Task: estimate the DFT-PBEsol result for Cl2Cu3H6MgO6 in #164.
Answer: spin moment of copper 0.60 Bohr magnetons